Calculations on SrTiSi₂O₇ (#63) ([001] axis strained uniaxially by +0.75%) with SevenNet-l3i5 (machine-learned potential) yield a strain energy of 0.518 meV per atom and a uniaxial stress σ (positive in tension) of 1.716 GPa.